DFT results

r2SCAN predicts that Ti2SnO6 (space group #14) has a formation energy per atom of -2.8 eV/atom.

r2SCAN gives ScCuAl (space group #38) a formation energy per atom of -0.4 eV/atom.